zinc-blende AlP in F-43m, interstitial Pd by r2SCAN (remark: the spin is unsure; a lower state may be missing; this charge state isn't settled) → local moment on the Pd atom (charge +1, in its PAW sphere) 0.17 μB